## WSSe, atomically thin sheet
PBE results
remark: doubtful
E_vac − E_CBM: 3.2 eV

## tetragonal LaOBiS2, atomically thin sheet, 2 layers
r2SCAN+D3(BJ) results
E_vac − E_CBM: 4.4 eV

## GeSb2Se2Te2 (R3m), sheet, 1 layer
r2SCAN+rVV10 results
remark: doubtful
E_vac − E_CBM: 4.8 eV

## hawleyite (cadmium sulphide), (110)-oriented surface, 10.3 Å film
PBEsol results
E_vac − E_CBM: 4.4 eV
measured: CdS (P63mc): electron affinity 4.5 eV (approximate value)

## InGaAl2N4 (I-4), (100) surface, 9.1 Å film
r2SCAN+D3(BJ)-ATM results
E_vac − E_CBM: 4.3 eV

## LiBiSeTe (Pmn21, #31), (100)-oriented surface, 4.4 Å film
PBEsol results
E_vac − E_CBM: 3.7 eV

## Hf2ZrS6 (P-31m), sheet, 2 layers
LDA results
E_vac − E_CBM: 5.6 eV

## Mg2Cd2I5Cl3, atomically thin sheet
PBEsol results
E_vac − E_CBM: 4.0 eV